Computed values

harmonic transition-state theory on optB88-vdW//rev-vdW-DF2 run on reaction Ta((CH3)3CN)(N(CH3)2)* → Ta(N(CH3)2)* + (CH3)3CN* on N-terminated ε-TaN(10-11) (remark: the same calculation in rev-vdW-DF2 missed its lab check on barriers; the saddle has no imaginary mode on a rigid slab) finished: log10 of the forward rate constant in s⁻¹ at 200 °C = 2.6, log10 of the forward rate constant in s⁻¹ at 300 °C = 4.5, log10 of the forward rate constant in s⁻¹ at 400 °C = 5.8, log10 of the reverse rate coefficient in s⁻¹ per surface site at 300 °C, for unit coverages of the reacting species = 5.7
harmonic transition-state theory on r2SCAN+rVV10//rev-vdW-DF2 run on reaction Ti(N(CH3)2)2(C2H5)Cl* → Ti(N(CH3)2)2(C2H4)Cl* + H* on Al-terminated Al3Ti(110) (remark: the same calculation in rev-vdW-DF2 missed its lab check on barriers; further bonds break past the saddle) finished: log10 of the forward rate constant in s⁻¹ at 200 °C = 7.6, log10 of the forward rate constant in s⁻¹ at 300 °C = 8.5, log10 of the forward rate constant in s⁻¹ at 400 °C = 9.1, log10 of the reverse rate coefficient in s⁻¹ per surface site at 300 °C, for unit coverages of the reacting species = 11.9
harmonic transition-state theory on r2SCAN+rVV10//rev-vdW-DF2 run on the reaction CH2C* → CHC* + H* on Si-terminated MnP-type RhSi(011) (axes b < a < c) (remark: the same calculation in rev-vdW-DF2 missed its lab check on barriers) finished: log10 of the forward rate constant in s⁻¹ at 200 °C = 1.9, log10 of the forward rate constant in s⁻¹ at 300 °C = 3.8, log10 of the forward rate constant in s⁻¹ at 400 °C = 5.2, log10 of the reverse rate coefficient in s⁻¹ per surface site at 300 °C, for unit coverages of the reacting species = 4.6
harmonic transition-state theory on RPBE//rev-vdW-DF2 run on the reaction CH4* → CH3* + H* on Mo/N-terminated β-Mo2N(001) (remark: the reactant is unbound in this method, so this means little) finished: log10 of the forward rate constant in s⁻¹ at 200 °C = 2.9, log10 of the forward rate constant in s⁻¹ at 300 °C = 4.4, log10 of the forward rate constant in s⁻¹ at 400 °C = 5.4
harmonic transition-state theory on optB88-vdW//rev-vdW-DF2 run on Ir(CO)2* → Ir(CO)* + CO* on Si-terminated IrSi(011) (lattice parameters b < a < c) (remark: the same calculation in rev-vdW-DF2 missed its lab check on barriers; the barrier may be too low, as DFT didn't follow the whole path) finished: log10 of the forward rate constant in s⁻¹ at 200 °C = 0.1, log10 of the forward rate constant in s⁻¹ at 300 °C = 2.2, log10 of the forward rate constant in s⁻¹ at 400 °C = 3.7, log10 of the reverse rate coefficient in s⁻¹ per surface site at 300 °C, for unit coverages of the reacting species = 6.9
harmonic transition-state theory on rev-vdW-DF2 run on the reaction Cu(iPr-amd)* → Cu* + iPr-amd* on Al-terminated θ-CuAl2(001) precovered with 15.9 Al per nm², 1.83 nm² cell, iPr-amd: N,N'-diisopropylacetamidinate (remark: this method missed its lab check on clean surfaces' barriers; the barrier may be too high, as the path starts above the reactants' lowest state; the saddle has no imaginary mode on a rigid slab; may be too fast, as any rise to the separated fragments isn't counted) finished: log10 of the forward rate constant in s⁻¹ at 200 °C = 9.5, log10 of the forward rate constant in s⁻¹ at 300 °C = 10.2, log10 of the forward rate constant in s⁻¹ at 400 °C = 10.6, base-10 logarithm of the reactive sticking coefficient at 300 °C = 0.0
harmonic transition-state theory on rev-vdW-DF2 run on conversion of the ring species cyclo[CCCH2CH2CCCH2CH2]* to cyclo[CCCH2CH2CCCH2CH]* with release of H* onto Ir(211) (remark: this method missed its lab check on barriers) finished: log10 of the forward rate constant in s⁻¹ at 200 °C = 8.1, log10 of the forward rate constant in s⁻¹ at 300 °C = 9.0, log10 of the forward rate constant in s⁻¹ at 400 °C = 9.6, log10 of the reverse rate coefficient in s⁻¹ per surface site at 300 °C, for unit coverages of the reacting species = 3.7
harmonic transition-state theory on r2SCAN+rVV10//rev-vdW-DF2 run on reaction cyclo[CH(O)CHCHCHCH]* → (Cp)* + O* on Rh(111) precovered with 9.9 O per nm², lateral cell area: 1.01 nm² (remark: the same calculation in rev-vdW-DF2 missed its lab check on clean surfaces' barriers; the layer rearranges into a higher form than its reference, and a lower one may exist; the search may have missed a lower arrangement of the layer; the slab's lower magnetic state isn't used) finished: log10 of the forward rate constant in s⁻¹ at 200 °C = 0.3, log10 of the forward rate constant in s⁻¹ at 300 °C = 2.7, log10 of the forward rate constant in s⁻¹ at 400 °C = 4.4, log10 of the reverse rate coefficient in s⁻¹ per surface site at 300 °C, for unit coverages of the reacting species = -1.5
harmonic transition-state theory on optB88-vdW//rev-vdW-DF2 run on the reaction SiFI3* → SiFI2* + I* on Si-terminated tetragonal WSi2(112) (remark: the same calculation in rev-vdW-DF2 missed its lab check on barriers; the saddle is mainly another motion than the bond's breaking) finished: log10 of the forward rate constant in s⁻¹ at 200 °C = 10.0, log10 of the forward rate constant in s⁻¹ at 300 °C = 10.4, log10 of the forward rate constant in s⁻¹ at 400 °C = 10.7, base-10 logarithm of the reactive sticking coefficient at 300 °C = -0.2
harmonic transition-state theory on RPBE//rev-vdW-DF2 run on the reaction CH3C(CH)C(CH2)CH3* + O* → CH3C(C)C(CH2)CH3* + OH* on Ru(0001) finished: log10 of the site-normalized forward rate constant in s⁻¹ at unit coverages, 200 °C = -0.7, log10 of the site-normalized forward rate constant in s⁻¹ at unit coverages, 300 °C = 1.8, log10 of the site-normalized forward rate constant in s⁻¹ at unit coverages, 400 °C = 3.5, log10 of the reverse rate coefficient in s⁻¹ per surface site at 300 °C, for unit coverages of the reacting species = 4.3
harmonic transition-state theory on optB88-vdW//rev-vdW-DF2 run on splitting of surface-bound MoCl into adsorbed molybdenum and chlorine atoms on Mo(321) (remark: the same calculation in rev-vdW-DF2 missed its lab check on barriers) finished: log10 of the forward rate constant in s⁻¹ at 200 °C = 10.5, log10 of the forward rate constant in s⁻¹ at 300 °C = 10.9, log10 of the forward rate constant in s⁻¹ at 400 °C = 11.2, log10 of the reverse rate coefficient in s⁻¹ per surface site at 300 °C, for unit coverages of the reacting species = 9.8
harmonic transition-state theory on rev-vdW-DF2 run on formation of surface-bound Al(Me-amd) and CH3 species from adsorbed Al(Me-amd)(CH3) on the Al/Sc-terminated (111) facet of Al3Sc, Me-amd: N,N'-dimethylacetamidinate (remark: this method missed its lab check on barriers) finished: log10 of the forward rate constant in s⁻¹ at 200 °C = 1.7, log10 of the forward rate constant in s⁻¹ at 300 °C = 3.6, log10 of the forward rate constant in s⁻¹ at 400 °C = 5.0, log10 of the reverse rate coefficient in s⁻¹ per surface site at 300 °C, for unit coverages of the reacting species = 8.6